Relaxed structures from a DFT study of Se on O's site in In2O3 (Ia-3)

They can include metastable forms and reference structures, such as a clean host or a free molecule. Learned potentials proposed many of the starting structures, and made any amorphous part.

A periodic cell (In64O95Se, charge +3, net moment 1 μB), relaxed in HSE06:
160
Lattice="0 -10.157 -10.157 0 -10.157 10.157 -10.157 0 10.157" pbc="T T T"
In -2.2 -10.148 -7.641
In -0.02 -7.608 -7.266
O -0.95 -11.587 -6.392
O -1.444 -8.796 -6.077
In -2.608 -12.317 -5.118
In -0.004 -10.058 -5.134
In -0.002 -5.074 -5.065
O -1.509 -13.965 -4.145
O -3.642 -8.82 -4.096
O -4.089 -11.57 -3.721
O -1.324 -11.098 -3.727
O -0.974 -6.514 -3.741
In -2.264 -15.3 -2.595
In -2.882 -10.155 -2.527
In -2.189 -5.081 -2.537
In -5.076 -12.694 -2.195
In -0.025 -7.631 -2.203
O -3.632 -14.241 -1.397
O -6.423 -11.135 -1.423
O -1.335 -9.216 -1.39
O -4.111 -8.736 -1.344
O -0.964 -3.667 -1.332
O -0.912 -13.577 -1.17
O -1.445 -16.498 -0.998
O -3.669 -11.489 -0.956
O -1.423 -6.44 -0.975
In -7.614 -12.361 -0.002
In -5.101 -10.145 -0.001
In -2.58 -7.95 -0.009
In -5.041 -5.109 -0.008
In -0.005 -5.096 -0.001
In -2.546 -2.878 0.002
In -0.048 -15.368 0.12
In -2.665 -12.969 0.143
In -0.045 -10.017 0.173
O -3.641 -16.57 0.966
O -6.509 -8.808 0.971
O -3.663 -6.422 0.974
O -1.436 -1.331 0.969
O -1.453 -11.463 1.065
O -0.969 -18.865 1.328
O -6.047 -11.582 1.34
O -4.117 -3.655 1.346
O -1.359 -14.254 1.419
O -4.147 -13.842 1.374
O -8.82 -11.134 1.423
O -3.751 -9.184 1.428
O -1.033 -8.671 1.391
O -6.431 -6.038 1.419
O -1.343 -4.106 1.423
In -0.026 -12.676 2.248
In -5.087 -7.618 2.194
In -0.001 -2.542 2.188
In -7.277 -10.161 2.524
In -2.882 -5.078 2.528
In -2.897 -15.246 2.568
In -2.242 -10.126 2.606
In -5.082 -12.693 2.891
In -5.041 -2.545 2.927
O -6.404 -14.295 3.635
O -8.807 -9.156 3.638
O -1.35 -6.081 3.634
O -4.106 -16.665 3.74
O -1.338 -16.192 3.658
O -3.738 -11.145 3.677
O -6.048 -8.742 3.727
O -4.113 -6.492 3.724
O -6.421 -4.091 3.656
O -3.733 -0.942 3.655
O -9.2 -13.806 3.753
O -0.975 -11.579 3.777
O -3.666 -13.894 4.123
O -6.488 -11.499 4.096
O -1.411 -8.821 4.126
O -8.746 -6.415 4.121
O -3.654 -3.74 4.11
In -7.525 -13.08 5.016
In -7.59 -7.931 5.038
In -2.561 -7.297 5.047
In -5.079 -20.296 5.092
In -2.548 -17.424 5.088
In -5.072 -15.257 5.088
In -2.544 -12.367 5.109
In -5.058 -10.155 5.06
In -0.004 -10.163 5.107
In -5.095 -5.08 5.064
In -7.61 -2.871 5.097
O -8.622 -11.426 6.017
O -3.65 -8.819 6.044
O -6.502 -6.415 6.039
O -6.509 -16.581 6.056
O -1.411 -13.898 6.059
O -8.792 -14.346 6.369
O -6.064 -13.833 6.44
O -4.132 -11.575 6.434
O -9.163 -8.713 6.408
O -0.989 -6.512 6.412
O -6.033 -3.659 6.423
O -6.418 -19.345 6.505
O -3.738 -16.21 6.51
O -1.354 -11.136 6.529
O -6.371 -9.156 6.473
O -3.763 -6.065 6.469
O -8.806 -4.108 6.499
In -10.132 -12.732 6.567
In -5.08 -17.777 7.274
In -5.068 -7.605 7.259
In -7.873 -10.047 7.538
In -7.282 -15.25 7.625
In -2.887 -10.152 7.618
In -7.275 -5.086 7.614
In -10.148 -17.771 7.948
In -5.073 -12.718 7.954
O -3.719 -14.26 8.735
O -1.357 -9.141 8.739
O -8.806 -6.116 8.728
O -6.062 -16.659 8.81
O -8.851 -16.16 8.764
O -6.625 -11.188 8.787
O -4.121 -8.732 8.803
O -6.043 -6.508 8.801
O -9.186 -1.41 8.824
Se -9.76 -12.422 9.047
O -8.743 -18.947 9.179
O -6.449 -13.917 9.214
O -3.732 -11.495 9.189
O -8.753 -8.949 9.17
O -6.464 -3.747 9.182
In -7.603 -17.432 10.148
In -7.612 -7.29 10.145
In -5.07 -5.101 10.145
In -10.154 -20.303 10.156
In -5.076 -10.112 10.151
In -2.547 -7.954 10.153
In -7.342 -12.456 10.395
O -8.794 -13.865 11.071
O -6.513 -8.822 11.116
O -8.73 -3.752 11.122
O -9.158 -16.665 11.54
O -8.756 -11.143 11.53
O -9.18 -6.533 11.476
O -5.938 -11.521 11.571
O -3.738 -9.166 11.572
O -6.413 -6.067 11.559
In -5.076 -7.61 12.354
In -7.257 -10.131 12.731
In -7.948 -5.088 12.66
In -7.937 -15.274 12.751
In -10.138 -7.628 13.047
O -8.824 -9.209 13.81
O -9.163 -13.824 13.858
O -6.045 -8.726 13.894
O -8.702 -6.451 14.218
O -6.487 -11.498 14.276
In -7.607 -7.973 15.242
In -10.142 -5.197 15.164
O -8.739 -11.502 16.218
O -9.179 -8.726 16.574
In -10.154 -12.698 17.449
In -7.959 -10.159 17.78

A periodic cell (In64O95Se, charge +1, net moment 1 μB), relaxed in HSE06:
160
Lattice="0 -10.157 -10.157 0 -10.157 10.157 -10.157 0 10.157" pbc="T T T"
In -2.202 -10.154 -7.649
In -0.017 -7.604 -7.288
O -0.975 -11.582 -6.448
O -1.439 -8.796 -6.082
In -2.609 -12.32 -5.141
In -0.009 -10.104 -5.145
In -0.004 -5.074 -5.057
O -1.516 -13.966 -4.22
O -3.651 -8.813 -4.103
O -1.384 -11.1 -3.781
O -4.116 -11.574 -3.733
O -0.974 -6.513 -3.738
In -0.062 -12.766 -3.4
In -2.22 -15.27 -2.551
In -2.874 -10.159 -2.54
In -2.192 -5.081 -2.537
In -5.073 -12.699 -2.193
In -0.016 -7.633 -2.2
O -3.703 -14.259 -1.418
O -6.417 -11.134 -1.423
O -1.357 -9.174 -1.396
O -0.982 -13.812 -1.328
O -4.12 -8.743 -1.347
O -0.966 -3.662 -1.332
O -1.413 -16.552 -0.974
O -3.645 -11.498 -0.973
O -1.428 -6.425 -0.974
In -5.063 -15.237 -0.005
In -2.542 -13.003 0.042
In -7.614 -12.357 -0.005
In -5.083 -10.161 -0.001
In -2.581 -7.949 -0.015
In -5.055 -5.112 -0.005
In -0.006 -5.095 -0.004
In -2.549 -2.887 -0.002
In -0.044 -10.012 0.176
O -1.43 -1.342 0.949
O -3.642 -16.568 0.969
O -6.506 -8.824 0.969
O -3.661 -6.425 0.975
O -1.461 -11.46 1.078
O -0.974 -18.891 1.33
O -4.093 -13.814 1.345
O -6.044 -11.588 1.336
O -4.122 -3.662 1.343
O -1.319 -14.238 1.426
O -8.815 -11.135 1.418
O -3.751 -9.185 1.428
O -1.035 -8.659 1.394
O -6.418 -6.064 1.432
O -1.351 -4.116 1.42
In -5.088 -7.626 2.201
In -0.006 -2.545 2.171
In -2.873 -15.227 2.543
In -7.275 -10.163 2.527
In -2.891 -5.082 2.531
In -2.237 -10.141 2.6
In -5.064 -12.696 2.874
In -5.072 -2.554 2.915
O -6.406 -14.28 3.632
O -8.812 -9.162 3.631
O -1.355 -6.08 3.634
O -3.752 -0.946 3.638
O -4.104 -16.652 3.731
O -1.341 -16.192 3.658
O -9.197 -13.824 3.709
O -3.745 -11.136 3.683
O -6.054 -8.743 3.739
O -4.112 -6.5 3.735
O -6.425 -4.108 3.676
O -0.974 -11.575 3.786
O -3.657 -13.891 4.114
O -6.486 -11.505 4.087
O -1.42 -8.819 4.134
O -8.75 -6.426 4.123
O -3.675 -3.741 4.096
In -7.575 -13.066 5.015
In -5.084 -20.301 5.092
In -2.545 -17.424 5.076
In -5.073 -15.241 5.079
In -2.54 -12.361 5.104
In -5.078 -10.164 5.077
In -0.003 -10.159 5.109
In -7.613 -7.956 5.062
In -2.556 -7.287 5.073
In -5.089 -5.086 5.081
In -7.621 -2.88 5.105
O -6.501 -16.573 6.049
O -8.702 -11.471 5.951
O -3.666 -8.82 6.05
O -6.504 -6.43 6.049
O -1.423 -13.897 6.068
O -8.806 -14.333 6.37
O -6.066 -13.816 6.428
O -4.121 -11.58 6.434
O -9.182 -8.745 6.417
O -0.979 -6.505 6.415
O -6.043 -3.667 6.431
O -6.423 -19.337 6.506
O -3.737 -16.206 6.501
O -1.35 -11.134 6.531
O -6.411 -9.185 6.493
O -3.745 -6.06 6.493
O -8.813 -4.11 6.532
In -5.079 -17.773 7.272
In -5.078 -7.616 7.268
In -7.28 -15.233 7.612
In -2.887 -10.156 7.625
In -7.928 -10.132 7.567
In -7.274 -5.086 7.627
In -10.151 -17.764 7.966
In -5.08 -12.704 7.963
O -8.814 -16.173 8.743
O -3.724 -14.265 8.733
O -1.349 -9.167 8.734
O -8.812 -6.095 8.732
O -6.056 -16.665 8.809
O -6.498 -11.151 8.774
O -4.112 -8.729 8.808
O -6.044 -6.504 8.81
O -9.182 -1.413 8.823
Se -9.54 -12.085 8.98
O -8.738 -18.956 9.185
O -6.445 -13.925 9.205
O -3.694 -11.497 9.191
O -8.741 -8.882 9.187
O -6.483 -3.742 9.19
In -5.083 -10.126 10.146
In -7.609 -7.286 10.147
In -10.155 -20.309 10.152
In -7.611 -17.431 10.161
In -10.136 -15.241 10.199
In -2.535 -7.951 10.152
In -7.415 -12.474 10.373
O -6.504 -8.814 11.133
O -8.737 -3.748 11.106
O -8.682 -13.936 11.248
O -9.183 -16.675 11.501
O -9.18 -6.524 11.485
O -5.972 -11.541 11.555
O -8.783 -11.117 11.643
O -3.739 -9.169 11.566
O -6.411 -6.054 11.562
In -10.147 -12.681 12.411
In -5.072 -7.608 12.352
In -7.26 -10.133 12.741
In -7.952 -5.082 12.661
In -7.95 -15.273 12.75
In -10.143 -7.621 13.058
O -8.82 -9.182 13.838
O -9.19 -13.809 13.946
O -6.043 -8.722 13.9
O -8.708 -6.438 14.228
O -6.494 -11.502 14.286
In -7.614 -7.961 15.249
In -10.154 -5.164 15.163
O -8.735 -11.496 16.228
O -9.184 -8.723 16.588
In -10.156 -12.697 17.45
In -7.959 -10.153 17.785

A periodic cell (In64O95Se), relaxed in HSE06:
160
Lattice="0 -10.157 -10.157 0 -10.157 10.157 -10.157 0 10.157" pbc="T T T"
In -0.001 -10.156 -10.144
In -2.208 -10.17 -7.616
In -0.046 -7.623 -7.256
O -0.973 -11.582 -6.423
O -1.434 -8.821 -6.044
In -2.552 -12.368 -5.094
In 0.001 -10.163 -5.084
In -0.058 -5.067 -5.004
O -1.428 -13.892 -4.12
O -3.661 -8.824 -4.122
O -4.108 -11.589 -3.746
O -1.345 -11.135 -3.668
O -0.989 -6.52 -3.725
In -0.003 -12.697 -2.889
In -2.88 -10.169 -2.554
In -2.208 -15.228 -2.548
In -2.168 -5.09 -2.547
In -0.013 -17.768 -2.196
In -5.072 -12.711 -2.194
O -3.736 -14.272 -1.411
O -0.982 -13.812 -1.353
O -6.428 -11.147 -1.442
O -1.325 -9.2 -1.44
O -4.091 -8.752 -1.356
O -0.95 -3.654 -1.332
O -1.44 -16.579 -0.987
O -3.656 -11.513 -0.986
O -1.389 -6.421 -0.993
In -0.034 -15.234 -0.008
In -2.552 -13.046 0
In -7.614 -12.36 0.002
In -5.086 -10.185 -0.034
In -2.49 -7.986 -0.035
In -2.497 -2.844 -0.006
O -1.432 -11.487 0.95
O -3.536 -6.449 0.941
O -3.657 -16.582 0.976
O -6.473 -8.881 0.956
O -1.405 -1.333 0.977
O -0.989 -18.909 1.349
O -4.116 -13.819 1.348
O -6.045 -11.605 1.336
O -0.947 -8.744 1.342
O -4.031 -3.625 1.303
O -1.37 -14.249 1.427
O -8.813 -11.133 1.426
O -3.675 -9.269 1.379
O -1.307 -4.104 1.42
Se -6.337 -5.901 1.658
In -0.051 -12.638 2.175
In -4.877 -7.834 2.294
In -2.896 -15.23 2.544
In -7.271 -10.173 2.533
In -2.858 -5.089 2.515
In -2.162 -10.164 2.552
In -5.079 -12.698 2.886
In -5.103 -2.571 2.868
O -3.744 -0.997 3.646
O -4.121 -16.652 3.736
O -1.376 -16.189 3.683
O -6.417 -14.272 3.653
O -9.176 -13.812 3.739
O -0.983 -11.547 3.743
O -3.737 -11.115 3.66
O -8.806 -9.17 3.652
O -1.314 -6.036 3.652
O -6.032 -8.796 3.764
O -4.03 -6.545 3.762
O -6.506 -4.019 3.765
O -3.657 -13.881 4.116
O -6.503 -11.515 4.108
O -1.416 -8.799 4.109
O -3.681 -3.763 4.081
O -8.838 -6.415 4.191
In -2.559 -17.433 5.073
In -10.149 -15.23 5.072
In -5.079 -15.232 5.081
In -7.618 -13.048 5.076
In -2.545 -12.34 5.081
In -5.086 -10.179 5.106
In -0.003 -10.134 5.09
In -7.624 -7.961 5.07
In -2.514 -7.266 5.104
In -5.101 -5.088 5.057
In -7.61 -2.834 5.144
O -6.501 -16.575 6.038
O -8.737 -11.504 6.045
O -6.504 -6.429 6.03
O -1.443 -13.872 6.081
O -3.651 -8.812 6.061
O -6.049 -13.806 6.409
O -4.104 -11.569 6.424
O -9.186 -8.744 6.414
O -0.966 -6.487 6.423
O -6.424 -19.345 6.497
O -3.733 -16.209 6.502
O -8.816 -14.268 6.505
O -1.346 -11.117 6.502
O -6.426 -9.183 6.507
O -3.748 -6.038 6.501
O -8.822 -4.087 6.528
O -6.042 -3.671 6.457
In -5.073 -17.79 7.253
In -0.006 -12.675 7.293
In -5.075 -7.616 7.27
In -7.269 -15.236 7.615
In -7.964 -10.16 7.613
In -2.881 -10.141 7.626
In -7.268 -5.078 7.622
In -5.099 -12.654 7.941
In -10.136 -7.621 7.954
O -3.676 -14.193 8.645
O -8.812 -16.216 8.743
O -6.426 -11.11 8.743
O -1.337 -9.182 8.741
O -8.802 -6.053 8.73
O -6.013 -16.653 8.769
O -9.179 -11.586 8.81
O -4.108 -8.728 8.822
O -6.047 -6.502 8.806
O -9.186 -1.409 8.826
O -6.474 -13.873 9.149
O -8.745 -18.977 9.186
O -3.655 -11.483 9.183
O -8.726 -8.813 9.177
O -6.498 -3.743 9.199
In -4.888 -15.212 9.975
In -7.643 -17.478 10.128
In -10.139 -10.156 10.146
In -7.614 -12.368 10.161
In -5.079 -10.157 10.164
In -2.542 -7.962 10.163
In -7.609 -7.277 10.153
In -10.14 -5.08 10.159
In -5.08 -5.083 10.16
O -8.823 -13.839 11.135
O -6.501 -8.819 11.129
O -8.72 -3.74 11.133
O -9.316 -16.63 11.526
O -6.058 -11.593 11.501
O -9.174 -6.504 11.494
O -8.813 -11.108 11.575
O -3.742 -9.19 11.585
O -6.419 -6.057 11.573
In -5.081 -7.617 12.352
In -10.145 -2.544 12.358
In -7.276 -10.152 12.7
In -7.952 -5.082 12.694
In -8.3 -15.108 12.851
In -10.149 -7.608 13.037
O -8.816 -9.181 13.823
O -6.047 -8.726 13.891
O -9.33 -13.712 13.982
O -6.511 -11.464 14.27
O -8.726 -6.418 14.26
In -5.08 -10.163 15.223
In -7.614 -7.957 15.232
O -8.748 -11.476 16.227
O -9.185 -8.722 16.588
In -7.96 -10.151 17.777
